First-principles data

When Tl₂PbNp₃O₁₂ (R3̄m, #166) is calculated with r²SCAN, the magnetisation μ_0M is 0.038 T and the spin polarization P at the Fermi energy is 100 %.
When Ba₈Sr₆Pt (R3̄, #148) is calculated with r²SCAN, the magnetisation μ_0M is 0.017 T and the spin polarization P at the Fermi energy is 20 %.
When Ca3Cu3(AsO4)4 (C2) is calculated with r2SCAN+U, the magnetisation μ_0M is 0.033 T.
When Na2CeCrF8 (P-1) is calculated with r2SCAN+U, the magnetisation μ_0M is 0.28 T.
When V₂Zn (P2₁/m, #11) is calculated with r²SCAN, the magnetisation μ_0M is 0.35 T and the spin polarization P at the Fermi energy is -3 %.
We ran r²SCAN on Ni₃Co₃S₈ (R3̄m, #166) and found that its magnetisation μ_0M is 0.13 T and its spin polarization P at the Fermi energy is -43 %.
We ran r²SCAN on AcAg₂F₆ (C2/m, #12) and found that its magnetisation μ_0M is 0.083 T and its spin polarization P at the Fermi energy is -100 %.
We ran r²SCAN on K₂EuSi₄O₁₀F (P2₁/m, #11) and found that its magnetisation μ_0M is 0.26 T.
We ran r²SCAN on LiNiCr₄Se₈ (F4̄3m, #216) and found that its magnetisation μ_0M is 0.38 T and its spin polarization P at the Fermi energy is 54 %.
We ran r2SCAN+U on SrCrF₆ (Fm3̄m, #225) and found that its magnetisation μ_0M is 0.15 T.
When Y₅Rh₂Te₂ (Cmce, #64) is calculated with r2SCAN+rVV10, the magnetisation μ_0M is 0.050 T and the spin polarization P at the Fermi energy is 18 %.
We ran r²SCAN on GaMo₄Te₄Se₄ (F4̄3m, #216) and found that its magnetisation μ_0M is 0.038 T.
We ran r2SCAN+U on CrVMoO₆ (P4₂nm, #102) and found that its magnetisation μ_0M is 0.63 T.
We ran r²SCAN on Mn₂Te₃ (P6₃/mcm, #193) and found that its magnetisation μ_0M is 0.72 T and its spin polarization P at the Fermi energy is 95 %.
When Ra2EuTeO6 (Fm-3m) is calculated with r²SCAN, the magnetisation μ_0M is 0.50 T and the spin polarization P at the Fermi energy is 88 %.
We ran r²SCAN on Eu₂P₃O₁₀ (Cm, #8) and found that its magnetisation μ_0M is 0.80 T and its spin polarization P at the Fermi energy is 100 %.
We ran r²SCAN on Ba6RhZn2 (P21/c) and found that its magnetisation μ_0M is 0.009 T and its spin polarization P at the Fermi energy is -9 %.
When CrNi₂Rh (P4/mmm, #123) is calculated with r²SCAN, the magnetisation μ_0M is 0.32 T and the spin polarization P at the Fermi energy is 82 %.
We ran r²SCAN on EuNpO₄(OH)·H₂O (P1̄, #2) and found that its magnetisation μ_0M is 0.55 T and its spin polarization P at the Fermi energy is 99 %.
We ran r2SCAN+U on GdCrF₆ (R3̄, #148) and found that its magnetisation μ_0M is 0.38 T.
When V₃P₂ (P4/m, #83) is calculated with r²SCAN, the magnetisation μ_0M is 0.17 T and the spin polarization P at the Fermi energy is 38 %.
We ran r²SCAN on Y₃Mg (P4/mmm, #123) and found that its magnetisation μ_0M is 0.066 T and its spin polarization P at the Fermi energy is 7 %.
When Eu₄Mg₄Fe₃H₂₂ (P4̄3m, #215) is calculated with r²SCAN, the magnetisation μ_0M is 1.05 T and the spin polarization P at the Fermi energy is 94 %.
We ran r²SCAN on Sc₄O (Pm3̄m, #221) and found that its magnetisation μ_0M is 0.42 T and its spin polarization P at the Fermi energy is -7 %.
We ran r²SCAN on Sr₃MnN₃ (P6₃/m, #176) and found that its magnetisation μ_0M is 0.18 T and its spin polarization P at the Fermi energy is 99 %.
We ran r²SCAN on Sc4FeGa12 (Im-3m) and found that its magnetisation μ_0M is 0.068 T and its spin polarization P at the Fermi energy is -38 %.
When Co₃AuN (Pm3̄m, #221) is calculated with r²SCAN, the magnetisation μ_0M is 1.06 T and the spin polarization P at the Fermi energy is -54 %.
When ScNi₇ (P6̄m2, #187) is calculated with r²SCAN, the magnetisation μ_0M is 0.44 T and the spin polarization P at the Fermi energy is -77 %.
When L12 Pd₃Au is calculated with r²SCAN, the magnetisation μ_0M is 0.14 T and the spin polarization P at the Fermi energy is -34 %.
When LiBaF₄ (P1̄, #2) is calculated with r²SCAN, the magnetisation μ_0M is 0.13 T.
When Tutton salt Rb₂Cr(SO₄)₂·6H₂O is calculated with r2SCAN+U, the magnetisation μ_0M is 0.13 T.
We ran r²SCAN on ScCo₂Ni₄ (I4/mmm, #139) and found that its magnetisation μ_0M is 0.73 T and its spin polarization P at the Fermi energy is -75 %.